{"compound": "zinc-blende boron nitride", "system": "Zn on the B site, charge +1, spin 1, about C3v symmetry, nucleus: Zn with 4 N at 1.79 to 1.83 Å, part of the defect, 1.83 Å from the atom with the most spin", "method": "PBEsol on HSE06 geometries", "remark": "the isotropic part lacks core polarization", "isotropic hyperfine coupling constant of ⁶⁷Zn [MHz]": -13.8, "Zn-67 anisotropic HFCC A_dip (A∥ = A_iso + 2A_dip) [MHz]": -5.22}
{"compound": "wurtzite AlN", "space_group": "P63mc", "system": "Y on Al's site next to Zn on Al's site, charge 0, spin 1/2, about Cs symmetry, nucleus: Zn with 4 N at 1.97 to 2.07 Å, part of the defect, 2.07 Å from the atom with the most spin", "method": "PBEsol on HSE06 geometries", "remark": "the isotropic part lacks core polarization", "isotropic hyperfine coupling constant of ⁶⁷Zn [MHz]": -14.8, "Zn-67 anisotropic HFCC A_dip (A∥ = A_iso + 2A_dip) [MHz]": 3.84}
{"compound": "wurtzite ZnO", "space_group": "P63mc", "system": "Mo on Zn's site, charge +2, spin 1, about C3v symmetry, nucleus: Zn with 4 O at 1.92 to 2.13 Å, 3.05 Å from the atom with the most spin, mean of 3 alike", "method": "PBEsol on HSE06 geometries", "remark": "the isotropic part lacks core polarization", "isotropic hyperfine coupling constant of ⁶⁷Zn [MHz]": 15.8, "Zn-67 anisotropic HFCC A_dip (A∥ = A_iso + 2A_dip) [MHz]": 0.26}
{"compound": "InGaZnO4", "space_group": "P2/m", "system": "Mg on Zn's site next to W on In's site, Ga and Zn ordered in rows, charge +1, spin 1, on the In site with 6 O at a mean 2.19 Å, about C1 symmetry, nucleus: Zn with 4 O at 1.96 to 2.04 Å, 3.55 Å from the atom with the most spin", "method": "DD-PBE0 on HSE06 geometries", "remark": "sensitive to the k-mesh; the isotropic part lacks core polarization", "isotropic hyperfine coupling constant of ⁶⁷Zn [MHz]": 2.92, "Zn-67 anisotropic HFCC A_dip (A∥ = A_iso + 2A_dip) [MHz]": 0.17}
{"compound": "beta-Ga2O3", "space_group": "C2/m", "system": "Zn on Ga's site next to interstitial Li, charge +1, spin 1/2, on the Ga site with 4 O at a mean 1.84 Å, about C1 symmetry, nucleus: Zn with 4 O at 1.85 to 2.02 Å and 1 Li at 2.27 Å, part of the defect, 1.92 Å from the atom with the most spin", "method": "hybrid DFT (HSE06)", "remark": "the isotropic part lacks core polarization", "isotropic hyperfine coupling constant of ⁶⁷Zn [MHz]": -14.0, "Zn-67 anisotropic HFCC A_dip (A∥ = A_iso + 2A_dip) [MHz]": -1.19}
{"compound": "wurtzite gallium nitride", "space_group": "P6₃mc", "system": "pair made of Zn on the Ga site and In on the Ga site, charge 0, spin 1/2, about Cs symmetry, nucleus: Zn with 4 N at 1.98 to 2.13 Å, part of the defect, 2.13 Å from the atom with the most spin", "method": "hybrid DFT (HSE06)", "remark": "the isotropic part lacks core polarization", "isotropic hyperfine coupling constant of ⁶⁷Zn [MHz]": -54.6, "Zn-67 anisotropic HFCC A_dip (A∥ = A_iso + 2A_dip) [MHz]": 7.73}
{"compound": "bixbyite indium(III) oxide", "system": "pair made of Zn on the In site and N on the O site, charge -1, spin 1/2, on the In site with 6 O at a mean 2.19 Å, about C1 symmetry, nucleus: Zn with 5 O at 2.01 to 2.22 Å, part of the defect, 2.63 Å from the atom with the most spin", "method": "r2SCAN on HSE06 geometries", "remark": "the isotropic part lacks core polarization", "isotropic hyperfine coupling constant of ⁶⁷Zn [MHz]": -17.0, "Zn-67 anisotropic HFCC A_dip (A∥ = A_iso + 2A_dip) [MHz]": 2.16}
{"compound": "alpha-aluminum oxide", "system": "pair made of Zr on the Al site and Zn on the Al site, charge -1, spin 1/2, about C1 symmetry, nucleus: Zn with 6 O at 1.91 to 2.24 Å, part of the defect, 2.82 Å from the atom with the most spin", "method": "PBEsol on HSE06 geometries", "remark": "the isotropic part lacks core polarization", "isotropic hyperfine coupling constant of ⁶⁷Zn [MHz]": 4.80, "Zn-67 anisotropic HFCC A_dip (A∥ = A_iso + 2A_dip) [MHz]": 0.46}
{"compound": "cubic gallium phosphide", "system": "pair made of a P-site vacancy and Zn on the Ga site, charge +1, spin 1/2, about C3v symmetry, nucleus: Zn with 3 P at 2.30 Å, part of the defect, 4.32 Å from the atom with the most spin", "method": "DD-PBE0 on HSE06 geometries", "remark": "this charge is never the stable one; the isotropic part lacks core polarization", "isotropic hyperfine coupling constant of ⁶⁷Zn [MHz]": 2.51, "Zn-67 anisotropic HFCC A_dip (A∥ = A_iso + 2A_dip) [MHz]": 1.14}
{"compound": "alpha-germanium", "system": "interstitial Zn atom, at the measured lattice, charge +1, spin 1/2, about Td symmetry, nucleus: Zn with 10 Ge at 2.56 to 2.88 Å, part of the defect and with the most spin", "method": "r2SCAN on HSE06 geometries", "remark": "probably depends on the cell's size; the isotropic part lacks core polarization", "isotropic hyperfine coupling constant of ⁶⁷Zn [MHz]": 833, "Zn-67 anisotropic HFCC A_dip (A∥ = A_iso + 2A_dip) [MHz]": 0.00}
{"compound": "HZO", "space_group": "Pc", "system": "Zn on the Hf site, polar orthorhombic phase, Hf and Zr in alternate (001) planes, charge -1, spin 1/2, about C1 symmetry, nucleus: Zn with 6 O at 2.09 to 2.26 Å, part of the defect, 2.09 Å from the atom with the most spin", "method": "r2SCAN on HSE06 geometries", "remark": "this charge is never the stable one; the isotropic part lacks core polarization", "isotropic hyperfine coupling constant of ⁶⁷Zn [MHz]": -16.4, "Zn-67 anisotropic HFCC A_dip (A∥ = A_iso + 2A_dip) [MHz]": 0.94}